Simulation summary

Formula; Symmetry; System; Method; Remark; Result
SrPb₂Te₃ (strontium lead telluride); Immm, #71; -; LDA; -; energy of formation -0.81 eV per atom
Hf5RhRu4; P4/mmm; +2% biaxial strain in the (001) plane, other dimensions held; PET-OMat-S (machine-learned potential); -; "energy relative to the unstrained cell 18.46 meV/atom; mean in-plane stress, positive in tension 8.312 GPa"
CF₅NS₂; P1̄, #2; -; HSE06+BSE; -; binding energy of the lowest direct exciton 3.629 eV
Pb₄CdS₄Te; I4/m, #87; -; r2SCAN; doubtful; hole mass (harmonic mean over directions) 0.454 m_e
Nb2Ni3; I4/mmm; -; RPA@r2SCAN; -; energy of formation -0.13 eV per atom
β-MoGe2; I4/mmm; -; PET-OMAD-S (machine-learned potential); -; bulk modulus 169 GPa
In₃Se₂S; P3m1, #156; -; r2SCAN+D3(BJ); -; calculated smallest direct gap 0.874 eV
CaCoS2O8; C2/m; spins 120° spiral; PBEsol; -; "largest spin moment on one atom 2.603 μB; energy relative to the parallel start -6.468 meV per Co atom"
Mn₃Ga₄ intermetallic; Immm, #71; -; mBEEF; -; "density of states within about 0.2 eV of the Fermi level 0.395 states/eV per atom; spin polarisation near the Fermi level -19.27 %; largest spin moment on one atom 3.562 μB"
Pb₆SSeTe₄; Cm, #8; -2% isotropic strain within the (100) plane; MACE-MPA-0 (machine-learned potential); -; "energy relative to the unstrained cell 8.064 meV/atom; mean in-plane stress, positive in tension -2.132 GPa"
InSO₃H; P1̄, #2; constrained to the InSeO₃H lattice; r2SCAN; -; median energy of the optical transitions 7.886 eV
Mn₂Fe₅Pd₃ intermetallic; P2/m, #10; -; MACE-MPA-0 (machine-learned potential); -; "shear modulus (Hill average) 66.91 GPa; Young's modulus (Hill average) 170.3 GPa; Poisson's ratio (Hill average) 0.273; longitudinal speed of sound in a polycrystal 4.880 km/s; transverse speed of sound in a polycrystal 2.728 km/s; elastic Debye temperature 383.7 K"
W₂VSnS₈ (tungsten vanadium tin sulfide); Imm2, #44; -; rVV10; -; "density of states within about 0.4 eV of the Fermi level 0.269 states/eV per atom; spin polarisation near the Fermi level 25.14 %; largest spin moment on one atom 1.030 μB"
Cd2Be4Se3Te3; P3m1; +0.8% biaxial strain in the (0001) plane; PBEsol; -; volume 23.3 Å³ per atom
Zr₃S₂Se₂Te₂; P3m1, #156; 17% unlike-species pairs, P3m1 ordering; TM; -; calculated band gap 0.00 eV
CdSnZn₂O₄ (cadmium tin zinc oxide); P2/m, #10; -; mBJ; -; calculated smallest direct gap 1.507 eV
AgSbS₂; Pnma, #62; -; r2SCAN; -; hole mass (harmonic mean over directions) 1.443 m_e
LiAgHgSnS₃Te; Cc, #9; -; PBEsol; -; volume 25.1 Å³ per atom
In₇AlSb₈ (indium aluminum antimonide); Amm2, #38; -2% [010] uniaxial strain; r2SCAN; -; "energy relative to the unstrained cell 2.832 meV/atom; uniaxial stress, positive in tension -1.334 GPa"
Cr3SnO8; P2; -; HSE06; -; largest spin moment on one atom 2.266 μB
BeCdSnPbP4; I-4; -; r2SCAN; -; volume 23.1 Å³ per atom
PtCo₃Ga₄ intermetallic; R3, #146; -; r2SCAN; -; "density of states within about 0.2 eV of the Fermi level 0.598 states/eV per atom; spin polarisation near the Fermi level -52.54 %; largest spin moment on one atom 1.127 μB"
PtNi₃S₆ (platinum nickel sulfide); R3, #146; -; r2SCAN; -; density of states within about 0.2 eV of the Fermi level 0.565 states/eV per atom
Ca₂IrNi₃P₄ (calcium iridium nickel phosphide); P4̄m2, #115; at p = 8 GPa; HSE06; -; density of states within about 0.2 eV of the Fermi level 0.322 states/eV per atom
CrPt₄Ag₃ intermetallic; I4/mmm, #139; -; MACE-MPA-0 (machine-learned potential); -; "shear modulus (Hill average) 56.81 GPa; Young's modulus (Hill average) 151.2 GPa; elastic constant C11 202.8 GPa; elastic constant C12 133.1 GPa; elastic constant C13 120.1 GPa; elastic constant C33 192.7 GPa"
PbMn₂Cl₆ (lead manganese chloride); P3̄1m, #162; -; PET-OMat-S (machine-learned potential); -; "shear modulus (Hill average) 12.57 GPa; Young's modulus (Hill average) 33.61 GPa; elastic constant C11 54.96 GPa; elastic constant C12 28.64 GPa; elastic constant C13 25.81 GPa; elastic constant C33 41.79 GPa"
Ti₆InSn intermetallic; Pmm2, #25; -; PBEsol+DMFT; -; calculated band gap 0.00 eV
TaPd₈ intermetallic; I4/mmm, #139; -; GFN1-xTB (tight binding); -; lowest optical phonon at the zone centre (negative if imaginary) 83.65 cm⁻¹
In2B4PSb5; P3m1; +1.5% biaxial strain in the (0001) plane; r2SCAN+rVV10; doubtful; energy relative to the unstrained cell 5.196 meV/atom
GaNbCN; P6̄m2, #187; -; PET-MAD-S 1.6 (machine-learned potential); -; volume 10.5 Å³ per atom
Ti₅W₄ intermetallic; P3̄m1, #164; -; PET-OMat-S (machine-learned potential); -; volume 16.3 Å³ per atom
Mo₂Ge (molybdenum germanide); P3̄1m, #162; -; PBEsol; doubtful: it relaxed to a cell whose proportions differ from the given one's by over 8%; density of states within about 0.2 eV of the Fermi level 0.598 states/eV per atom